hydrolysis of the Si–Ge bond in the SiGe cluster model SiH2(GeH3)-GeH3 by H2O in aqueous solution, direct pathway with no adduct intermediate, in pure water, 4 extra water molecules treated explicitly
functional: PBE0-D3(BJ)/SMD//B3LYP-D4
remark: this method missed its lab check; ωB97M-V's barriers for Ge and SiGe are far above those from measured etch rates
maximum Gibbs energy rise from the reactants or any minimum to a later transition state at 25 °C: 123.9 kJ mol⁻¹
log10(k_Eyring/s⁻¹) per bond at 25 °C in pure water: -8.9

the aqueous cleavage of the Si-Si bond of SiH(OSiH3)2-SiH3 (a cluster model of silicon's native oxide) by HF2⁻ with NH4⁺, 3 further explicit waters, etchant at 1 mol/L, its parts already together, associative path
functional: LC-ωPBE-D3(BJ)/SMD//B3LYP-D4
remark: this method missed its lab check; B3LYP-D4 and ωB97M-V disagree, so the saddle may be misplaced
maximum Gibbs energy rise from the reactants or any minimum to a later transition state at 25 °C: 87.8 kJ mol⁻¹
log₁₀(k_TST/s⁻¹) per bond (25 °C, [preassociated etchant] = 1 M): -2.6

Si-O bond cleavage of cluster Si(CH2OH)(OH)2-OSiH3 (modelling a low-k film or a silane monolayer) by aqueous HF with H3O⁺, 3 extra explicit H2O, [preassociated etchant] = 1 M, associative mechanism
functional: ωB97M-V/SMD//B3LYP-D4
remark: this method missed its lab check
maximum Gibbs energy rise from the reactants or any minimum to a later transition state at 25 °C: 47.3 kJ mol⁻¹
log₁₀(k_TST/s⁻¹) per bond (25 °C, [preassociated etchant] = 1 M): 4.5

aqueous-phase scission of the germanium–silicon bond in Ge(SiH3)(OH)2-SiH3 (a molecular model for SiGe) by HF, extra explicit H2O: 4, etchant: 1 mol/L, pathway: direct, no adduct
functional: r2SCAN-D4/SMD//B3LYP-D4
remark: this method missed its lab check; ωB97M-V's barriers for Ge and SiGe are far above those from measured etch rates
maximum Gibbs energy rise from the reactants or any minimum to a later transition state at 25 °C: 139.5 kJ mol⁻¹
log10(k_Eyring/s⁻¹) per bond at 25 °C with 1 mol/L etchant: -11.6